gaseous InMe2(PH3) (name: dimethyl(phosphine)indium) was studied in binary-encounter-Bethe (BEB) theory on Hartree-Fock orbitals with an ωB97M-V threshold (remark: not checked against measurements), where its rate coefficient for ionization by electron impact (Maxwell–Boltzmann distribution, k_BT_e = 2 eV) equals 1.5e-15 m³/s, its rate coefficient for ionization by electron impact (Maxwell–Boltzmann distribution, k_BT_e = 3 eV) equals 6.9e-15 m³/s, its rate coefficient for ionization by electron impact (Maxwell–Boltzmann distribution, k_BT_e = 5 eV) equals 3.1e-14 m³/s and its rate coefficient for ionization by electron impact (Maxwell–Boltzmann distribution, k_BT_e = 10 eV) equals 1.3e-13 m³/s.
the reaction Ru(Me-amd)2(CO)* → Ru(Me-amd)(CO)* + Me-amd* on Ru(10-11) (Me-amd: N,N'-dimethylacetamidinate) was studied in harmonic transition-state theory on rev-vdW-DF2 (remark: this method missed its lab check on barriers), where its log10 of the forward rate constant in s⁻¹ at 200 °C equals 7.5, its log10 of the forward rate constant in s⁻¹ at 300 °C equals 8.6 and its log10 of the forward rate constant in s⁻¹ at 400 °C equals 9.5.
Within PBEsol, the band of the O-H stretch of hydrogen-bonded OH bonded to two Hf (the higher in wavenumber of 2 such; one mode per cell) at the reacting site after the step O-H* + SiMe3(NMe2) → O-SiMe3* + HNMe2 on hydroxylated monoclinic HfO2(001), with 7.6 bridging OH per nm² (1.1 nm² cell) (remark: such values missed their lab check in r2SCAN+rVV10; the product may have lower forms) is found to have a ν̃_harm of 3060 1/cm.
Within PBEsol on rescaled r²SCAN geometries (VASP), K_i at the (111) ESF in silicon (Fd-3m) (charge +1, relative to its lowest site in the bulk) (remark: not checked against measurements) is found to have a segregation energy at a site with 10 silicon neighbours, 0.4 Å from the fault centre of 0.006 eV and a segregation energy at a site with 6 silicon neighbours, 3.1 Å from the fault centre of -1.476 eV.
the aqueous cleavage of the In-As bond of In(OH)2(H2O)-AsH2 (a cluster model of InAs) by HCl (3 further explicit waters, etchant at 1 mol/L, its parts already together, a path on which the metal first binds the new group) was studied in ωB97M-V/C-PCM//B3LYP-D4 (remark: this method missed its lab check; includes the metal's uptake of water; the metal may hold too few waters), where its product-complex free energy at 25 °C, referenced to the free reactants equals -20.5 kJ/mol.
Within RPBE on rescaled r²SCAN geometries, the Ru_Cu-O_i pair in copper (Fm-3m) (108-site supercell) (remark: not checked against measurements) is found to have an Eb of the most stable configuration found (Eb > 0 for attraction) of 0.031 eV.
Within rev-vdW-DF2, the surface reaction NH(ads) → H(ads) + N(ads) on Si-terminated C49-phase TiSi2(021) (a < c < b setting) (remark: this method missed its lab check) is found to have an activation energy (Ea) relative to the adsorbed reactant state of 1.33 eV.
gaseous NiHCp was studied in PW6B95-D3(BJ)//ωB97X-D3(BJ) (remark: the singlet is spin-contaminated, so the true gap may be twice this), where its ΔE(triplet → singlet) equals 34.8 kJ/mol.
Within HSE06 on r²SCAN geometries, a Zn atom (bonded to 4 O and 1 H; to 5 O without the defect; 2.08 Å from the defect) at an O vacancy holding one H (charge -1; as H on metal; the missing O was bonded to 2 In, 1 Ga and 1 Zn; nearest metals Zn at 2.1 Å, Ga at 2.2 Å, In at 2.6 Å, Ga at 3.2 Å and In at 3.2 Å) in a-InGaZnO4 (low density, 4.75 g/cc) (remark: such values missed their lab check; a learned potential made the glass; it may ionize in a larger cell; metals trap two of the electrons, and in HSE06 such forms are almost never as stable as charge +1; includes a lasting rearrangement of the glass) is found to have a nuclear quadrupole coupling constant C_Q of ⁶⁷Zn of 17.9 MHz.
Within r2SCAN, the (111) ESF in indium phosphide (F-43m) is found to have a dilatation normal to the fault plane of 0.016 Å and a change in electron potential energy across the fault in the direction of the cation face of 0.030 eV.
Within ωB97M-V//r²SCAN+rVV10, Nb(OEt)5 adsorbed on α-cristobalite SiO2(101) with 4.9 single silanols per nm² (coverage 0.61 per nm², intact) (remark: the same calculation in r2SCAN+rVV10 missed its lab check; counts from the monomer, though the vapour can be largely dimers) is found to have a ΔE_ads (negative means binding) of -1.57 eV.
The reaction O-H* + Hf(NMe2)4 → O-Hf(NMe2)3* + HNMe2 (Hf(NMe2)4 = tetrakis(dimethylamido)hafnium) at a full inhibitor layer of bis(dimethylamino)dimethylsilane (bound by SiMe2(NMe2)2 + H* → SiC4H12N* + C2H7N; 2.3 per nm²) on hydroxylated monoclinic ZrO2(-111), with 4.5 bridging OH per nm² (1.33 nm² cell, gas at 10 Pa) was studied in transition-state theory on HSE06-D3(BJ)//r²SCAN+rVV10 (remark: not checked against measurements; from a constrained structure, not a true saddle; the final products' energy is unknown; the reference layer relaxed to a lower form; with estimated vibrations), where its log10(net TOF / s⁻¹) at 150 °C, without competing reactions equals -65.0, its log10(net TOF / s⁻¹) at 250 °C, without competing reactions equals -54.2 and its log10(net TOF / s⁻¹) at 350 °C, without competing reactions equals -46.8.